First-principles data

a-InGaZnO4 (cooling rate 3 K/ps), Ga atom (with a share of the trapped electrons; neighbours O at 1.84, 1.86 and 1.92 Å; nearest metal In at 2.63 Å; 1.71 Å from the defect) at an O vacancy holding one H (charge -1; as H on metal; the missing O was bonded to 2 In, 1 Ga and 1 Zn; nearest metals Zn at 1.7 Å, Ga at 1.7 Å, In at 2.0 Å, In at 2.3 Å and Zn at 3.2 Å)
functional: HSE06 on r²SCAN geometries
remark: such values missed their lab check; a learned potential made the glass; it may ionize in a larger cell; metals trap two of the electrons, and in HSE06 such forms are almost never as stable as charge +1
NQCC C_Q for Ga-71: 14.5 MHz
η_Q: 0.41